formula, symmetry, system, experiment, functional, remark, result
trigonal Ga2SSe, P3m1, "neutral Ga vacancy defect (site 8 of 8), supercell of 48 atoms", -, PBE+D3(BJ), -, mean outward shift of the defect site's first shell of neighbours 0.059 Å; largest shift of a host atom 1.095 Å
orthorhombic tantalum niobium phosphide (TaNbP2), Imm2, "(100) slab, 6.6 Å slab", -, PBE, -, work function 4.4 eV
orthorhombic tantalum niobium nitride (Ta2Nb3N5), Amm2, "(010) slab, 22.2 Å slab", -, PBE, -, mean distance to the nearest neighbour 2.199 Å; distance between the film's outermost nuclei 20.51 Å; shortest distance between two atoms 2.054 Å
cubic As2Mg3P4, P-43m, -, -, PBE, -, density of states within about 0.4 eV of the Fermi level 0.291 states/eV per atom
orthorhombic Ba2GeSi, Amm2, -, -, MACE-MPA-0 (machine-learned potential), -, bulk modulus 30 GPa
Cu2ZnPbS4, I-4, "neutral Cu vacancy (site 1 of 2), 32-atom cell, from the pure elements", -, PBE+D3, doubtful: it includes the strain energy of another functional's geometry, formation energy 1.2 eV
trigonal indium gallium antimonide (In2GaSb3), P3m1, "(11-20) slab, 9.0 Å slab", -, RPBE+D3, -, electron affinity 3.5 eV
trigonal Al3AsP2, P3m1, -, -, r²SCAN+D3(BJ), -, mean electron effective mass 0.32 electron masses
orthorhombic CHf2Mo2N(100), Cmmm, 13.9 Å slab, -, PBEsol, -, surface energy 2.3 J/m²
hexagonal dipalladium silicide, -, -, -, PBEsol, -, density of states within about 0.2 eV of the Fermi level 0.236 states/eV per atom
orthorhombic CCsNS(100), Pnma, 12.3 Å slab, -, r2SCAN, -, electron affinity 0.9 eV
Ti2CoNiSi2, Pmn21, "Hf substituting for Ti (site 2 of 2), 25% Hf", -, PBE, -, lattice constant a 3.703 Å; lattice constant b 6.222 Å; lattice constant c 7.029 Å; mean distance from the doped site to its 11 nearest neighbours 2.777 Å; change in volume per atom 2.900 %
Mg4SnSiO8, F-43m, "Ga substituting for Mg, 1 in 8", -, rSCAN, -, calculated widest gap near the Fermi level 3.110 eV; calculated gap between filled and empty levels 0.000 eV
rhombohedral manganese cobalt copper antimonide (Mn2CoCuSb2), R3m, "neutral Co vacancy defect, vs. pure elements, 24 atoms/cell", -, SevenNet-0 (machine-learned potential), -, formation energy 0.6 eV
MgZnSi2N4, P21, "neutral N vacancy (site 1 of 4), 32-atom cell, from the pure elements", -, PBE, -, formation energy 5.1 eV
wurtzite GaP, P63mc, "(10-10) surface, 9.9 Å film", GaP (F-43m): ionisation energy = 6 eV (approximate), r2SCAN, -, ionization potential 5.5 eV
orthorhombic CHf2Si, Imm2, -, -, r2SCAN, -, density of states within about 0.2 eV of the Fermi level 0.683 states/eV per atom; mean Fermi velocity 3.428 10⁵ m/s
orthorhombic AlIn2P2Sb, Imm2, -, -, PBEsol, -, lattice constant a 4.186 Å; lattice constant b 4.228 Å; lattice constant c 17.92 Å
trigonal indium gallium arsenide (In2GaAs3), P3m1, "(11-20) slab, 4.2 Å slab", -, r2SCAN, -, ionization potential 5.4 eV
orthorhombic platinum palladium silicide (PtPd5Si3), Amm2, "neutral Pd vacancy defect (site 1 of 3), supercell of 36 atoms", -, PBEsol, -, density of states within about 0.4 eV of the Fermi level 0.223 states/eV per atom
2H-cadmium(II) iodide, -, "atomically thin sheet, number of layers: 4", -, PBE+D3(BJ), -, mean distance to the nearest neighbour 3.000 Å; height between the outermost atoms 24.01 Å; mean spacing of the layers 6.846 Å
hexagonal molybdenum mononitride (MoN), P6_3/mmc, "(11-20) slab, 7.1 Å slab", -, LDA, doubtful: it includes the strain energy of another functional's geometry, surface energy 3.0 J/m²
Al2AsP, P-4m2, -, -, HSE06, doubtful: it includes the strain energy of another functional's geometry, energy of mixing from AlP and AlAs in the F-43m structure 7.362 meV/atom
trigonal magnesium zinc selenide (MgZnSe2), P3m1, "Br substituting for Se (next to 1 Mg and 3 Zn), -0.8% (0001) epitaxial strain, dopant fraction 1/18", -, r2SCAN, doubtful: it includes the strain energy of another functional's geometry, substitution energy 1.7 eV
cubic intermetallic V2MoRu(110), Fm-3m, 8.5 Å slab, -, PBEsol, -, density of states within about 0.2 eV of the Fermi level 0.839 states/eV per atom
C15 Mo2Zr, -, "neutral Zr vacancy defect, supercell of 24 atoms", -, PBEsol, -, density of states within about 0.4 eV of the Fermi level 0.833 states/eV per atom
monoclinic tantalum vanadium oxide (TaVO5), P2_1/m, "(010) slab, 9.3 Å slab", -, r2SCAN, -, mean distance to the nearest neighbour 1.787 Å; distance between the film's outermost nuclei 8.530 Å; shortest distance between two atoms 1.597 Å
triclinic GeSi, P1, "neutral Si vacancy defect (site 4 of 4), supercell of 32 atoms, under germanium-rich conditions", -, MACE-MPA-0 (machine-learned potential), -, formation energy 2.0 eV
white tin (elemental tin), -, "(001) slab, 12.1 Å slab", Sn (I41/amd): mean surface energy = 0.685 J/m² (at the melting point), PBE, -, surface energy 0.4 J/m²
monoclinic GeO8SiSn2, P2, "Sb substituting for Ge, substitution level 1/4", -, PBEsol, doubtful, substitution energy 2.3 eV
monoclinic magnesium metasilicate (MgSiO3), C2/m, "Cu substituting for Mg, substitution level 1/6", -, PBE, -, net spin moment of the cell 0.999 μB; largest spin moment on one atom 0.590 μB
monoclinic intermetallic Co6Pd, C2/m, -, -, MACE-MPA-0 (machine-learned potential), without LO-TO splitting, highest zone-center phonon frequency 231 cm⁻¹